Simulation summary

We ran r²SCAN+rVV10 on GeS2F12 (Pnnm, #58) and found that its formation energy is -2.1 eV per atom.